Simulation summary

Crystal  Symmetry  System  Theory  Remark  Result
amorphous In-Zn mixed oxide with a molar In-to-Zn ratio of 1:2  -  O atom (bonded to 2 In and 2 Zn; 3.30 Å from the defect) at an O vacancy (charge 0; the missing O was bonded to 1 In and 2 Zn; nearest metals Zn at 1.6 Å, Zn at 1.6 Å, In at 1.9 Å, Zn at 3.3 Å and Zn at 3.4 Å)  r2SCAN  such values missed their lab check; a learned potential made the glass  ¹⁷O quadrupole coupling constant (C_Q) -2.56 MHz; asymmetry η_Q of the quadrupole coupling tensor 0.71
Si(110):H, one H on each top Si atom, after substituting I for 0.8 H per nm²  -  A = 1.25 nm² per surface cell  r²SCAN+rVV10  -  N_broken (back bonds, per cell) 0
amorphous indium gallium zinc oxide with an atomic ratio of In:Ga:Zn = 2:1:1  -  O atom (bonded to 3 In and 1 Zn; 2.61 Å from the defect) at interstitial H (charge -1; as H on metal; nearest metals In at 1.8 Å, Ga at 1.9 Å, Ga at 2.7 Å, Ga at 3.2 Å and In at 3.2 Å)  LAK on r²SCAN geometries  such values missed their lab check; a learned potential made the glass; the structure isn't a minimum in HSE06; usually not the lowest form at this charge; includes a lasting rearrangement of the glass  ¹⁷O quadrupole coupling constant (C_Q) 2.27 MHz
amorphous indium gallium zinc oxide with an atomic ratio of In:Ga:Zn = 3:2:1  -  O atom (neighbours In at 2.03 Å (which has 4 O), Ga at 2.12 Å (4 O), In at 2.15 Å (6 O), In at 2.28 Å (5 O); 2.33 Å from the defect) at an O vacancy holding one H (charge +1; as H on metal; the missing O was bonded to 1 In, 1 Ga and 1 Zn; nearest metals Ga at 1.8 Å, Zn at 1.9 Å, In at 2.3 Å, Ga at 3.2 Å and Ga at 3.5 Å)  LAK ΔSCF on r²SCAN geometries  not checked against measurements; a learned potential made the glass; without the cell's charged background, about 0.2 eV higher per unit of positive charge  E_B(O 1s) − ⟨E_B(O 1s, defect-free film)⟩ 0.60 eV
β-Ga2O3  C2/m  Zn on Ga's site next to interstitial Ga, charge +2, on the Ga site with 4 O at 1.84 to 1.87 Å, atom: Ga with 4 O at 1.81 to 1.94 Å, part of the defect  PBEsol ΔSCF on r²SCAN geometries  such values missed their lab check, which had only other elements  ΔE_B(Ga 2p) relative to the perfect-crystal Ga site average 1.08 eV
oxidation of the Zn–Te bond in the ZnTe cluster model Zn(OH)(H2O)2-TeH by H2O2 in aqueous solution  -  multistep oxidation in 1 M etchant with 3 extra explicit solvent waters  B3LYP-D4/C-PCM  this method missed its lab check; the metal has fewer neighbors than in many solids, so may react far more easily than its film; the metal may hold too few waters; ωB97M-V's barriers on metals are below measured ones  Gibbs free energy increase at 25 °C between the two points that define the ωB97M-V barrier 72.5 kJ/mol
polar o-phase (Pca21) Hf0.5Zr0.5O2 (001) film with 6 layers of metal ions and vacuum on both sides  -  polar axis c, Hf and Zr in alternate planes, 1×2 cell, with 2 × (OH⁻ added on the positive face and H⁺ added on the negative face), doped with 1 La for Hf and 1 F for O per 53 Å² cell, dopants in the outermost cation layer at the polarization's positive face  PBEsol on r²SCAN+rVV10 geometries  not checked against measurements; sensitive to the arrangement of H  change in the vacuum level difference across the slab relative to the undoped slab (positively polarised face minus negatively polarised face) 0.11 eV
SiO2/GaN (polar faces)  -  O atom (bonded to 2 Si at 1.72 to 1.80 Å and 1 Ga at 1.96 Å; 0.8 Å from the defect's centre; 1.4 Å into the amorphous SiO2 from the interface at the N face (000-1) of GaN) at an O vacancy (charge +2; 1.7 Å into the amorphous SiO2 from the interface at the N face (000-1) of GaN) in a stack  r²SCAN ΔSCF on HSE06 geometries  atoms' shifts narrowly missed their lab check; one small model of the interface; atoms move off their sites  E_B − ⟨E_B⟩ for O 1s (average taken inside the amorphous SiO2 without the defect) 2.34 eV
hexagonal VN  P-6m2  diffusion of interstitial Ta  r2SCAN  -  Bader charge on Ta in the most stable configuration 1.95 e; m_Ta, lowest-energy state 0 Bohr magnetons; defect relaxation volume in the ground state 24.5 Å3; closest Ta-N contact in the lowest-energy structure 2.08 Å; closest Ta-V contact in the lowest-energy structure 2.68 Å
cubic BN  -  vacancy-C pair (V_N–C_N), charge +1, spin 1/2, about Cs symmetry, nucleus: N with 4 B at 1.56 to 1.57 Å, 6.64 Å from the atom with the most spin  DD-PBE0 on HSE06 geometries  -  ¹⁴N isotropic hyperfine coupling constant 1.93 MHz; ¹⁴N anisotropic hyperfine constant b (A∥ = a + 2b) 0.32 MHz; quadrupolar coupling constant C_Q for nitrogen-14 -0.07 MHz; spin-up minus spin-down electron count in the atom's Voronoi cell 0.005 electrons
adsorbate-free rutile-type TiO2(110)  -  ordered monolayer of the thiol C11H25NS (R-SH → RS* + H*, R = 11-aminoundecyl, H* on a surface anion), Γ = 5.23 molecules nm⁻², 2/cell  optB88-vdW on rev-vdW-DF2 geometries  not checked against measurements; sensitive to the slab's thickness; not every molecule is bonded to the surface; protons moved, so the layer isn't quite the equation's product  ΔE_rxn per molecule (vs uncoated surface + gas, negative if favourable) -2.07 eV
gas-phase abstraction Ta((CH3)3CN)(N(CH3)2)3 + CH3 → Ta(CH3C(CH2)(CH3)N)(N(CH3)2)3 + CH4  -  -  transition-state theory with Eckart tunneling on r²SCAN-D4//ωB97X-D3(BJ)  not checked against measurements  log10(k_∞/cm³ molecule⁻¹ s⁻¹) at 100 °C -17.6; log10(k_∞/cm³ molecule⁻¹ s⁻¹) at 200 °C -16.8; log10(k_∞/cm³ molecule⁻¹ s⁻¹) at 300 °C -16.1; log10(k_∞/cm³ molecule⁻¹ s⁻¹) at 400 °C -15.6
amorphous InGaZnO4 surface carrying 6.9 × 10¹⁴ OH/cm²  -  band of the bend of OH bonded to Ga and Mo (mixed with the Mo-Cl stretch of Cl bonded to Mo; the lower in wavenumber of 2 such; one mode per cell) at the reacting site after the step O-H* + MoO2Cl2 → O-MoO2Cl* + HCl, A_cell = 1.2 nm²  PBEsol  not checked against measurements; one small patch, and a learned potential made the glass; the product may have lower forms; less sure, as it couples to atoms that were held  out-of-plane IR intensity per cell 2.9 km/mol
cubic C  Fd-3m  substitutional Li atom (Li_C), charge 0, spin 3/2, about C3v symmetry, nucleus: C with 4 C at 1.53 to 1.55 Å, 5.3 Å from the atom with the most spin, mean of 3 alike  DD-PBE0 on HSE06 geometries  -  isotropic HFCC for ¹³C 8.07 MHz; dipolar ¹³C hyperfine coupling constant T (A∥ = a_iso + 2T) 1.64 MHz; spin-up minus spin-down electron count in the atom's Voronoi cell 0.034 electrons
gas-phase silyl group transfer between ScBr3 and SiHCl3 producing Sc(SiCl3)Br2 and HBr  -  -  collision-limit rate theory on CCSD(T)//ωB97X-D3(BJ)  not checked against measurements; no saddle was found, and the real rate may be far lower; an atom bridges the metal and another atom in the product  log10 k_∞ at 100 °C (upper limit, k_∞ in cm³ molecule⁻¹ s⁻¹) -30.7; log10 k_∞ at 200 °C (upper limit, k_∞ in cm³ molecule⁻¹ s⁻¹) -26.3; log10 k_∞ at 300 °C (upper limit, k_∞ in cm³ molecule⁻¹ s⁻¹) -23.5; log10 k_∞ at 400 °C (upper limit, k_∞ in cm³ molecule⁻¹ s⁻¹) -21.5
Si dangling bond (backed by one Ge, one O and one Si) with Sb in place of the Si near the interface of SiO2 on Si0.5Ge0.5(001) strained to Si  -  0.7 Å deep in Si0.5Ge0.5, measured from interface 2  HSE06  one site in one model; one charge is only metastable; this method missed its lab check  thermodynamic charge-state transition energy (0/-1) from the valence band top of Si0.5Ge0.5 1.78 eV; thermodynamic charge-state transition energy (0/-2) from the valence band top of Si0.5Ge0.5 1.55 eV; thermodynamic charge-state transition energy (-1/-2) from the valence band top of Si0.5Ge0.5 1.31 eV
SiMe3(NMe2) adsorbed on α-quartz SiO2(10-10) with 7.6 vicinal silanols per nm²  -  non-dissociative adsorption, θ = 0.76 nm⁻²  r²SCAN+rVV10  this method missed its lab check; at best metastable, as a reacted form is lower in r2SCAN+rVV10  adsorption energy (negative if bound) -0.95 eV
arsenic vacancy near the Al2O3/In0.5Ga0.5As(110) interface  -  9.1 Å into the In0.5Ga0.5As from interface 2, the lower (110) face of In0.5Ga0.5As against Al2O3, at a site bonded to 2 Ga + 2 In, Fermi level at the VBM of In0.5Ga0.5As, against grey As  HSE06  one site in one model; not checked against measurements  formation energy of the +3 charge state 2.74 eV; formation energy of the +2 charge state 2.80 eV; formation energy of the +1 charge state 2.26 eV; formation energy of the 0 charge state 3.07 eV; formation energy of the -1 charge state 3.56 eV; formation energy of the -2 charge state 4.76 eV
amorphous indium gallium zinc oxide with an atomic ratio of In:Ga:Zn = 2:1:2  -  O atom (bonded to 3 In; 3.16 Å from the defect) at an O vacancy with one H 2.2 Å away (charge -1; as H on metal; the missing O was bonded to 3 In and 1 Ga; the metals nearest to the vacant site are Ga at 1.6 Å, In at 2.2 Å, In at 2.5 Å, In at 2.5 Å and Ga at 3.4 Å)  HSE06 on r²SCAN geometries  such values missed their lab check; a learned potential made the glass; it may ionize in a larger cell; metals trap two of the electrons, and in HSE06 such forms are almost never as stable as charge +1  ¹⁷O quadrupole coupling constant (C_Q) 6.00 MHz
amorphous In-Ga oxide (In:Ga = 1:5)  -  O atom (bonded to 2 In and 1 Ga; 3.79 Å from the defect) at an O vacancy (charge +2; the missing O was bonded to 3 Ga; nearest metals Ga at 2.2 Å, Ga at 2.6 Å, Ga at 2.9 Å, Ga at 3.1 Å and Ga at 3.1 Å)  LAK on r²SCAN geometries  such values missed their lab check; a learned potential made the glass  ¹⁷O quadrupole coupling constant (C_Q) 4.29 MHz
I2 adsorbed on Si-terminated MnP-type RhSi(011) (axes b < a < c) precovered with 8.8 Cl per nm²  -  1.58 nm² cell  r²SCAN+rVV10//rev-vdW-DF2  the same calculation in rev-vdW-DF2 missed its lab check on clean surfaces  adsorption energy E_ads (negative = bound) -0.71 eV
hexagonal Ti2AlN  P6_3/mmc  oxygen trapped by the aluminum vacancy, O adjacent to 3 Ti  r2SCAN  -  ħω_min of the three O normal modes (frozen host) 50 meV; O vibrational energy ħω (middle of three modes, frozen host lattice) 50 meV; highest vibrational mode energy ħω of O (host atoms fixed) 59 meV
amorphous ZrO2 network  -  reaction Zr-O + CH3OH → Zr-OCH3 + H-O of one molecule with one Zr-O bond, single reaction site picked for a low TS: breaking bond 2.02 Å, first shell of attacked Zr 6 O, first shell of leaving O 3 Zr, angles to the bond at leaving atom 130° and 132°  r²SCAN+rVV10  a learned potential made the glass; the attacked bond doesn't fully break  calculated supercell bandgap at the Γ point in the transition state 4.06 eV; calculated HOMO–LUMO gap of the product cell at Γ 4.05 eV
reaction Ir(EtCp)* → Ir(cyclo[C(CH2CH2)CHCHCHCH])* + H* on Ir(100)  -  -  harmonic transition-state theory on RPBE//rev-vdW-DF2  an adsorbate's ring lies on the surface, and has nearly left its metal  log10 of the site-normalized backward rate constant in s⁻¹ at unit coverages, 300 °C 7.6